First-principles data

| Crystal | Space group | System | Functional | Result |
|---|---|---|---|---|
| InAlCu2Br8 | C2 | (1+1) SL | DFT-HSE06 | average bond length from In to its 4 closest atoms 2.531 Å; average bond length from Al to its 4 closest atoms 2.319 Å |
| Ga2In2P2AsSb | C2 | (3+3) SL | DFT-HSE06 | average bond length from In to its 4 closest atoms 2.617 Å; average bond length from Ga to its 4 closest atoms 2.493 Å |